{"formula": "SrCaZn₂Ga₂", "sg": "P-3m1, #164", "xc": "DFT (r2SCAN)", "plasma frequency ωp [eV]": 3.85, "vF,rms [×10⁵ m/s]": 6.71, "resistivity–mean free path product (ρλ) [×10⁻¹⁶ Ω m²]": 23.5, "lowest Drude plasma frequency [eV]": 3.75, "plasma frequency along the direction where it is highest [eV]": 3.89, "ρ0λ along the best axis [×10⁻¹⁶ Ω m²]": 23.2}
{"formula": "Sr2AgAl7", "sg": "P4mm", "xc": "DFT (r2SCAN)", "plasma frequency ωp [eV]": 3.97, "vF,rms [×10⁵ m/s]": 7.64, "resistivity–mean free path product (ρλ) [×10⁻¹⁶ Ω m²]": 25.5, "lowest Drude plasma frequency [eV]": 1.35, "plasma frequency along the direction where it is highest [eV]": 4.77, "ρ0λ along the best axis [×10⁻¹⁶ Ω m²]": 18.0}
{"formula": "Fr₂CaBr₂Cl₂", "sg": "I4/mmm, #139", "xc": "r2SCAN+rVV10", "first-neighbor distance r(Ca–Cl) [Å]": 2.70, "first-neighbor distance r(Ca–Br) [Å]": 2.88, "first-neighbor distance r(Fr–Br) [Å]": 3.66}
{"formula": "Ba₅Pu₂O₁₂", "sg": "P-1, #2", "xc": "DFT (r2SCAN)", "energy above hull (E_hull) [meV atom⁻¹]": 61, "cohesive energy of the solid [eV per atom]": 5.50, "ρ [g/cm^3]": 6.24, "formation energy with SOC [eV per atom]": -2.898}
{"formula": "V₃Ir₅", "sg": "Amm2, #38", "xc": "DFT (r2SCAN)", "ρλ product along the least favorable axis [×10⁻¹⁶ Ω m²]": 23.5}
{"formula": "Sr₂Pd₃Bi₄", "sg": "I4/mmm, #139", "xc": "r2SCAN+rVV10", "first-neighbor distance r(Pd–Bi) [Å]": 2.70, "first-neighbor distance r(Sr–Pd) [Å]": 3.32}
{"formula": "Ti₃Mo₂Si₃", "sg": "Amm2, #38", "xc": "DFT (r2SCAN)", "V/N [A^3/atom]": 14.7}
{"formula": "CoCrWO₆", "sg": "P4₂nm, #102", "xc": "r2SCAN+U", "unsigned on-site spin magnetic moment (Cr, w/ SOC) [μ_B]": 2.36}